triclinic H4Rb4S3Te [P1] (on the lattice of K4H4TeS3) was studied in PBEsol (remark: doubtful), where its static permittivity equals 7.2.